Cu2Si9P5 [Pmm2]
functional: DFT-r2SCAN
theoretical energy band gap: 0.0 eV

NaLaO₂ [I4₁/amd]
functional: DFT-HSE06
theoretical energy band gap: 4.5 eV

GeSb₂ [Pnma]
functional: DFT-HSE06
theoretical energy band gap: 0.0 eV

CaPb₃Br₈ [Pm3̄m]
functional: DFT-HSE06
theoretical energy band gap: 3.6 eV

KGeSiH [P63mc]
functional: DFT-HSE06
theoretical energy band gap: 2.2 eV

Mg₂GePCl₅ [P3m1]
functional: DFT-HSE06
theoretical energy band gap: 2.8 eV

SrInN [P4/nmm]
functional: r2SCAN+rVV10
theoretical energy band gap: 0.0 eV

In3PS2 [P3m1]
functional: DFT-HSE06
theoretical energy band gap: 1.1 eV

ordered CuTe₀.₅Se₀.₅ [P4mm]
functional: DFT-PBEsol
theoretical energy band gap: 0.0 eV

LiCo₂O₄ [P2/m]
functional: DFT-HSE06
theoretical energy band gap: 2.4 eV

HfMnB₄ [Cmmm]
functional: DFT-PBE
theoretical energy band gap: 0.0 eV

Na₂Sr₂PbO₅ [C2]
functional: DFT-HSE06
theoretical energy band gap: 2.8 eV

La₂ZnNiO₆ [R3̄]
functional: DFT-HSE06
theoretical energy band gap: 2.1 eV

TlLaSiS₄ [P2₁]
functional: DFT-HSE06
theoretical energy band gap: 3.6 eV

Ga₂Sb₂Te₅ [P3m1], start: r²SCAN
functional: GW (G0W0 from r2SCAN)
theoretical energy band gap: 0.9 eV

In₂Ta₄O₁₁ [R3̄c]
functional: DFT-HSE06
theoretical energy band gap: 1.7 eV